DFT results

At the HSE06 on r2SCAN geometries level, an O atom (bonded to 1 Ga and 2 Zn; 3.05 Å from the defect) at interstitial H (charge -1; as a hydroxyl; nearest metals Zn at 2.5 Å, In at 2.7 Å, Zn at 2.7 Å, Ga at 3.0 Å and Zn at 3.2 Å) in low-density a-InGaZnO4 model with ρ = 5.24 g·cm⁻³ (remark: such values missed their lab check; a learned potential made the glass; metals trap two of the electrons, and in HSE06 such forms are almost never as stable as charge +1; includes a lasting rearrangement of the glass; the sign means little, as η is near 1) shows a quadrupole coupling C_Q of ¹⁷O of 4.94 MHz.
At the ωB97M-V//ωB97X-D3(BJ) level, the gas-phase dissociative ionization e⁻ + AuMe(PF3) → Au(PF3) + CH3⁺ + 2 e⁻ (remark: not checked against measurements) shows a thermochemical threshold energy at 0 K of 13.06 eV.
At the ωB97X-D3(BJ) level, the vapor-phase ligand metathesis of SiCl(CH3)3 with AlCl3 giving SiCl2(CH3)2 and Al(CH3)Cl2 shows a reaction entropy at 298 K and 1 bar of 20.6 J/(mol K) and a zero-point contribution to the reaction enthalpy of -2.4 kJ/mol.
At the r2SCAN+rVV10 level, polar orthorhombic (Pca21) Hf0.5Zr0.5O2 with Fe on 12.5% of the cation sites and compensating vacancies on 3.12% of the O sites (stress-free, one quasi-random Hf14Zr14Fe4O62 cell, uniform polarization reversal with oxygen crossing the cation planes, through Pbcm) (remark: not checked against measurements; includes an atom's hop to another site; an electronic state is unsure) shows a switching barrier of 129.4 meV per formula unit, an energy of the reversed state relative to the start, with the dopants left in place of 20.0 meV per formula unit and a spontaneous polarization (half the charge switched along c) of 72.6 μC/cm².
At the optB88-vdW//rev-vdW-DF2 level, CH3C(C)CH* → CH3CC* + CH* on Al-terminated RuAl(100) (remark: not checked against measurements) shows a reaction energy (each species adsorbed separately) of 1.03 eV.
According to B2GP-PLYP-D3(BJ)//ωB97X-D3(BJ), the gas-phase EI fragmentation Ni(OAc)2 + e⁻ → [OAc]⁺ (rearrangement ion) + Ni(OAc) + 2e⁻ (remark: not checked against measurements; a ground state's spin is unsure) has a thermochemical threshold energy at 0 K of 11.37 eV.
According to r²SCAN, an O atom (bonded to 3 Ga; 3.96 Å from the defect) at interstitial H (charge -1; as H on metal; nearest metals Ga at 1.6 Å, Ga at 2.0 Å, Ga at 2.7 Å, Ga at 2.8 Å and Ga at 3.2 Å) in amorphous form of Ga2O3 (remark: such values missed their lab check; a learned potential made the glass; usually not the lowest form at this charge) has a quadrupole coupling C_Q of ¹⁷O of 4.80 MHz and a field-gradient asymmetry η of 0.66.
According to RPBE//r2SCAN+rVV10, a neutral Sc atom on Ga's site in bare GaN(0001)-2×2 surface with Ga adatoms (1.05 nm² cell) (remark: r2SCAN+rVV10 missed its lab check) has a segregation energy from the fifth atomic layer to an adatom's place (negative if favourable) of 2.55 eV, a segregation energy from the fifth atomic layer to the top atomic layer (a site that bears an adatom) (negative if favourable) of 0.25 eV, a segregation energy from the fifth atomic layer to the top atomic layer (a threefold site) (negative if favourable) of -0.67 eV and a segregation energy from the fifth atomic layer to the third atomic layer (negative if favourable) of -0.07 eV.
At the rev-vdW-DF2//r2SCAN+rVV10 level, the reaction SiCl2(g) + Cl* → SiCl3* (insertion in a surface bond) at a surface Ge atom on Cl-covered Ge(001)-2×1 (2.56 nm² cell) (remark: not checked against measurements) shows an activation barrier (from the adsorbed state) of 0.11 eV, a transition-state energy (relative to the separated reactants) of -0.14 eV, a reverse barrier of 1.66 eV and an overall barrier (largest rise from any state to a later one) of 0.11 eV.
According to ωB97M-V//ωB97X-D3(BJ), the gas-phase reaction e + RuH3 → RuH2 + H⁺ + 2e (remark: not checked against measurements) has a thermochemical threshold energy at 0 K of 15.96 eV.
According to r2SCAN with HSE06 band edges, interstitial Pd in monoclinic HfO2 (P21/c) (remark: a lower state may be missing; a further charge may be stable) has a highest stable charge of 2 e and a lowest stable charge of -2 e.
According to rev-vdW-DF2, the dissociation step Si2H6(ad) → 2 SiH3(ad) on the TiSi(210) slab terminated by Si atoms (lattice constants b < c < a) (remark: this method missed its lab check; an adsorbate has partly split) has an activation barrier from the adsorbed reactant of 0.55 eV.